DFT results

According to PBEsol on rescaled r²SCAN geometries, a neutral boron monovacancy (VB) in hexagonal HfB2 in P6/mmm (removed B referred to the pure element) (remark: not checked against measurements) has a defect formation energy of 3.05 eV. According to RPBE on rescaled r²SCAN geometries, a neutral Si vacancy in NiSi2 in Fm-3m (removed Si referred to the pure element) (remark: not checked against measurements) has a defect formation energy of 0.68 eV. At the RPBE on rescaled r²SCAN geometries level, a neutral boron monovacancy (VB) in hexagonal NbB2 in P6/mmm (removed B referred to the pure element) (remark: not checked against measurements; the real crystal is probably full of vacancies, unlike this ideal one) shows a defect formation energy of 0.21 eV.